DFT results

interstitial O2 in amorphous InGaZnO_x (In:Ga:Zn = 3:2:1) / r2SCAN meta-GGA (remark: a learned potential made the glass; not checked against measurements, and a related check on crystals missed) / standard deviation over sites beside voids of the effective correlation energy U: 0.41 eV
interstitial molecular O2 in amorphous InGaZnO4 quenched at 270 K/ps / DD-PBE0 (remark: a learned potential made the glass; not checked against measurements, and a related check on crystals missed) / standard deviation over sites beside voids of the effective correlation energy U: 0.40 eV